Calculated properties

Task: estimate the GGA-PBE result for MgVPBr (space group P4/mmm, No. 123).
Answer: largest spin moment on one atom 2.470 μB

Q: What does PET-OMat-S (machine-learned potential) give for CdZnSiTe4 (space group Ama2)?
A: The bulk modulus is 26 GPa.

Task: estimate the GGA-PBE result for CaInAs (space group P3m1, No. 156).
Answer: calculated band gap 0.2 eV

Task: estimate the GGA-PBEsol result for SrPt3O6 (space group Cmmm).
Answer: calculated band gap 0.0 eV